Calculated properties

- triclinic Ag₆SeSCl₂ (P1): HSE06 calculated band gap 1.6 eV